DFT results

The (11-20) face of trigonal Bi1 Cs1 Ga1 H1 in P3m1, trigonal (11.3 Å slab) was studied in AM05, where its calculated smallest direct gap equals 1.236 eV.

Within DFT (PBEsol), triclinic Ag1 Au1 Se1 Si1 Sr1 Te3 in P1, triclinic is found to have an incompressibility of 27 GPa.

Rh3Cu in R-3m was studied in DFT (PBEsol), where its volume equals 13 Å^3/atom.

A neutral vanadium monovacancy in cubic U1 V2 in Fd-3m, cubic (in the vanadium-rich limit, using a cell of 24 atoms) was studied in TPSS (remark: doubtful: it includes the strain energy of another functional's geometry), where its formation energy equals 0.0 eV.

Within DFT-LDA, the (100) face of monoclinic Ca2 F8 Rh1 in C2/m, monoclinic (9.0 Å slab) (remark: doubtful: the smearing may have much effect on the result) is found to have a net spin moment of 0.1 μ_B/atom.

A sheet of WReSSe3 in Pmn21 (2 layers) was studied in r2SCAN+rVV10+SOC (remark: doubtful: the cells may differ in a second way, such as a distortion that only some of them made, so their differences needn't come from the stated change), where its DOS within ~0.2 eV of E_F equals 0.450 states/eV per atom.

monoclinic ordered CuAl0.75Ga0.25Te2 in C2, monoclinic was studied in SevenNet-0 (machine-learned potential), where its volume equals 28 Å^3/atom.

trigonal B2 Ca1 Pd8 Y1 in P-31m, trigonal was studied in DFT-LDA, where its DOS within ~0.4 eV of E_F equals 0.304 states/eV per atom.

Sc3S4 in P-1 was studied in DFT (r2SCAN), where its lattice parameter along the a axis equals 3.680 angstrom, its lattice parameter b equals 6.379 angstrom and its c-axis length equals 6.400 angstrom.

Within SCAN+rVV10, Na substituting for Nb in LiNbO2 in P63/mmc (1 in 8) (remark: doubtful: the moment doesn't fit the electron count, so bands are partly filled on this k-mesh) is found to have a calculated HOMO-LUMO gap of 0.000 eV.

A silver dopant on a mercury site (site 2 of 5) in trigonal Hg5 S6 Zn1 in P3m1, trigonal (1 out of 20) was studied in hybrid DFT (HSE06) (remark: doubtful), where its total magnetic moment per cell equals 0.000 μB and its largest on-site spin moment equals 0.000 μB.

A lithium dopant on a palladium site (site 3 of 4) in tetragonal Ge1 Pd9 Ti2 in P4/mmm, tetragonal (1 out of 36) was studied in r2SCAN+SOC (remark: doubtful: it includes the strain energy of another functional's geometry), where its energy of substitution equals 0.5 eV.